Compound & Space group & Case & Method & Remark & Result \\
\hline
amorphous oxide of Ga and Zn in the atomic ratio 2:1 & - & Zn atom (bonded to 4 O; 3.33 Å from the defect) at an O vacancy holding one H (charge -1; as H on metal; the missing O was bonded to 3 Ga; nearest metals Ga at 1.5 Å, Ga at 2.0 Å, Zn at 2.7 Å, Ga at 2.8 Å and Zn at 3.4 Å) & DFT (r2SCAN) & not checked against measurements; a learned potential made the glass; metals trap two of the electrons; without the cell's charged background, about 0.2 eV higher per unit of positive charge; with the core hole its sign may differ & initial-state Zn 1s binding-energy shift (relative to its element's mean in the defect-free film) -0.06 eV; initial-state Zn 1s binding-energy shift (relative to the same atom without the defect) -0.22 eV \\
(100) surface of Si$_{0.5}$Ge$_{0.5}$ with each dimer capped by OH at silicon and H at germanium, the groups alternating sides along the row & - & surface O atom (bonded to H and Si, and to Hf of the adsorbate; level with the adsorbate-free surface's top heavy atom) beside intact adsorbed HfCl4, surface coverage 0.82 nm⁻² & r2SCAN on r2SCAN+rVV10 geometries & one random arrangement of the alloy & Bader charge of O (ground state) -1.48 e; Bader charge of O (with the core hole, counting its charge) -0.93 e \\
W(110) with one threefold-site O atom per two top-layer W atoms (2×1 periodicity) & - & surface W atom (bonded to O and 10 W, and to In of the adsorbate; 1.2 Å below the adsorbate-free surface's top heavy atom; one of 2 alike) beside the adsorbed product of the step InMe3 → InMe2* + Me*, surface coverage 0.88 nm⁻² & r2SCAN on r2SCAN+rVV10 geometries & the product may have lower forms & Bader charge of W (ground state) 0.35 e; Bader charge of W (with the core hole, counting its charge) -0.23 e \\
the gas-phase protolysis SiH3N(CH3)2 + CH3C(O)OH → SiH2(N(CH3)2)(OC(CH3)(O)) + H2 & - & - & transition-state theory with Eckart tunneling on CCSD(T)//ωB97X-D3(BJ) & the same calculation in ωB97M-V missed its lab check on rates & log10 of the rate constant in cm³ molecule⁻¹ s⁻¹ (100 °C, high-pressure limit) -26.6; log10 of the rate constant in cm³ molecule⁻¹ s⁻¹ (200 °C, high-pressure limit) -24.3; log10 of the rate constant in cm³ molecule⁻¹ s⁻¹ (300 °C, high-pressure limit) -22.8; log10 of the rate constant in cm³ molecule⁻¹ s⁻¹ (400 °C, high-pressure limit) -21.7 \\
CH$_3$C(CH$_2$)CH$_3$* → CH$_3$C(CH$_2$)CH$_2$* + H* on Al/Ru-terminated RuAl(110) & - & - & r2SCAN+rVV10//rev-vdW-DF2 & the same calculation in rev-vdW-DF2 missed its lab check; the slab's lower magnetic state isn't used & activation barrier from the adsorbed reactant 0.32 eV; energy of the transition state relative to the gas-phase reactant -1.14 eV \\
baddeleyite-type HfO$_2$ & - & C$_{O}$-Nb$_{Hf}$ associate, charge 0, spin 1/2, on the O site with 4 Hf at a mean 2.20 Å, about C1 symmetry, nucleus: O with 1 Nb at 2.03 Å and 2 Hf at 2.08 to 2.13 Å, 2.73 Å from the atom with the most spin & hybrid DFT (HSE06) & this charge is never the stable one & isotropic ¹⁷O hyperfine coupling a -6.50 MHz; axial ¹⁷O hyperfine coupling b (A∥ = a + 2b) -2.92 MHz; quadrupole coupling eQVzz/h of ¹⁷O -1.76 MHz; field-gradient asymmetry η 0.22; net spin on the atom (in its Voronoi cell) 0.016 electrons; net s spin on the atom (in its PAW sphere) 0.001 electrons \\
amorphous La2Hf2O7 & - & reaction La-O + NH3 → La-NH2 + H-O of one molecule with one La-O bond, at one 2.55 Å bond picked as typical, with the attacked La bonded to 8 O, and the leaving O to 1 Hf and 3 La at angles of 90°, 102° and 103° to the bond & r2SCAN+rVV10 & this method missed its lab check on reaction energies; a learned potential made the glass; other bonds change too; the search is unsure in glasses with a metal; the energy may include a settling of the glass & reaction energy (from the free gas and the empty glass, negative if favourable) 1.27 eV \\
bare w-ZnO(10$\bar{1}$0) & - & ordered monolayer of the alcohol C4H10O (R-OH → RO* + H*, R = butyl, H* on a surface anion), molecules packed at 4.47 per nm², 3 to a cell & rev-vdW-DF2 & this kind of calculation missed its lab check; such tilts were far too large; protons moved, so the layer isn't quite the equation's product & mean tilt of the tails from the surface normal 48 degrees \\
Ga on In's site beside a vacancy of Se in free-standing monolayer InSe & - & - & r2SCAN+rVV10 & not checked against measurements & binding energy (positive if they attract) (between neutral defects) -0.25 eV \\
diamond cubic Si & - & Zn$_{Si}$-Na$_{i}$ associate, overall spin moment 1 μB when the defect charge is 0, 0 μB when it is -1 & DFT (r2SCAN) & less sure for a partly filled level; depends on the cell's size; from an extrapolated curve; such barriers missed their lab check, and real ones can be far lower & classical capture barrier from the configuration-coordinate curves (electron capture at charge 0) 0.75 eV \\
bulk solid Cu$_2$O & Pn-3m & etch reaction 1/2 Cu2O(s) + HCl(g) + 2 NH3(g) → CuCl(NH3)2(g) + 0.5 H2O(g) & rev-vdW-DF2//r2SCAN+rVV10 & only r2SCAN+rVV10 has a lab check's verdict & overall reaction energy per atom removed -0.51 eV \\
product complex of the gas-phase protolysis Ni(CH2CHCH2)Cp + HN(CH3)2 → Ni(N(CH3)2)Cp + CH3CHCH2 & - & spin multiplicity 1 & ωB97X-D3(BJ) & - & H-C distance (bond that the reaction forms) 1.10 Å; H-C Mayer bond order (bond that the reaction forms) 0.95 \\
amorphous Ta$_2$O$_5$ slab terminated with OH at an areal density of 4.7 nm⁻² & - & etch step *Ta + *OH + HF(g) → *Ta-F + H2O(g) (HF turning OH into H2O), initial Ta coordination: O at 1.90, O at 1.90, O at 1.90, O at 2.04, O at 2.09, O at 2.10 Å, lateral cell area 1.27 nm² & r2SCAN+rVV10 & one patch of a glass that a learned potential made; the surface is metastable, as it has a lower form & zero-point correction to the reaction energy (from the separated reactants to the separated products) 0.07 eV \\
TiC & Fm$\bar{3}$m & N$_{i}$ center, competing low-energy geometry, N_C plus the kicked-out C in an off-lattice position, N coordination: 6 Ti + 1 C, d(N–nearest ideal C site) = 0.17 Å & DFT (r2SCAN) & not checked against measurements; the lowest interstitial has a host atom off its site, which may take a high barrier to reach & relative energy (above r2SCAN's most stable site, which has N next to 6 Ti, host C displaced off the lattice sites; without zero-point energy) 0.17 eV \\
antipolar orthorhombic (Pbca) Hf0.5Zr0.5O2 with S on 1.56% of the anion sites & - & fully relaxed, single Hf$_{16}$Zr$_{16}$O$_{63}$S SQS & DFT (r2SCAN) & not checked against measurements & shortest edge of the pseudocubic cell 5.045 Å; middle edge of the pseudocubic cell 5.090 Å; longest edge of the pseudocubic cell 5.267 Å \\
zircon (ZrSiO$_4$) & - & Au$_{Zr}$ center & DD-RSH-CAM & spin-orbit coupling matters here, and is left out; less sure for a partly filled d or f shell & transition level above valence band (+2/0) 1.74 eV; transition level below conduction band (+2/0) 6.25 eV; transition level above valence band (0/-1) 2.40 eV; transition level below conduction band (0/-1) 5.60 eV; transition level above valence band (-1/-2) 3.10 eV; transition level below conduction band (-1/-2) 4.90 eV \\
aqueous-phase hydrolysis of the Si-O linkage by water in the Si(OH)$_3$-OSi(OH)$_3$ cluster representing SiO$_2$ & - & 6 additional explicit water molecules, pure water, associative mechanism & B3LYP-D4/C-PCM & this method missed its lab check & Gibbs energy rise at 25 °C (between the two points that set ωB97M-V's barrier) 93.7 kJ/mol \\
Ru(0001)-p(2×2)-O (θ = 1/4, hcp sites) & - & C atom (bonded to 2 H, N and C) of intact adsorbed HNEtMe, surface coverage 0.99 nm⁻² & PBEsol ΔSCF on r2SCAN+rVV10 geometries & its lab check passed, but had no case like this & core-level C 1s binding energy (from the Fermi level, calibrated to one measured line) 285.37 eV \\
orthorhombic ZrPbO$_3$ & - & Ta$_{Zr}$ center & DD-RSH-CAM & this charge state isn't settled & distance from the Ta atom to its nearest neighbour, O (charge -4) 1.94 Å; displacement of the Ta atom from the lattice site (charge -4) 0.18 Å \\
amorphous oxide of Ga and Zn in the atomic ratio 1:1 & - & O atom (bonded to 1 Ga and 3 Zn at 1.84 to 2.17 Å), defect-free, melt-quenched sample 5 & HSE06 on r2SCAN geometries & such values missed their lab check; a learned potential made the glass & quadrupole coupling C_Q of ¹⁷O 3.30 MHz \\
interstitial H near the Ge(110)/GeO$_2$ interface & - & on the a-GeO$_2$ side, 1.8 Å from interface 2, bonds to O: 1 at charge +1, 1 at charge -1 & hybrid DFT (HSE06) & one site in one model; the H stays a proton, with its electrons on the stack's own atoms; this method missed its lab check & isotropic Ge-73 hyperfine coupling of the atom with the most spin (charge state 0) -273.6 MHz \\
β-Ga2O3 & C2/m & Cd on Ga's site, charge 0, spin 1/2, on the Ga site with 6 O at a mean 2.00 Å, about C1 symmetry, nucleus: O with 3 Ga at 1.86 to 2.07 Å and 1 Cd at 2.21 Å, 4.35 Å from the atom with the most spin & r2SCAN on HSE06 geometries & in a test radical the isotropic part was over 25% off the all-electron value & isotropic ¹⁷O hyperfine coupling a -32.3 MHz; axial ¹⁷O hyperfine coupling b (A∥ = a + 2b) -23.4 MHz \\
a shorted capacitor of polar (Pca21) Hf0.5Zr0.5O2 (001) on Ti-ended TiN(111) and under Ir(111) & - & 8 cation planes thick, ordered alloy, rock-salt TiN and fcc Ir strained to fit the film, abrupt single-domain model, polarization counted from cubic fluorite & spin-polarized r2SCAN+rVV10 on geometries relaxed without spin & not checked against measurements; the top electrode is strained by up to 6.9% & energy difference between the polarities (polarized up minus down) -2.05 J/m² \\
symmetric Σ5 [001] tilt grain boundary on the (210) plane of CsCl-type NiAl containing W in place of Al & - & GB solute coverage = 5.45 atoms nm⁻² & r2SCAN + Landauer transport & this method missed its lab check on pure metals' clean boundaries; may not be converged & specific resistance added to the clean boundary's 0.73 fΩ m²; specific resistance 1.55 fΩ m²; mean electron reflection probability 61.1 %; Landauer conductance per area 0.3953 ×10¹⁵ S/m² \\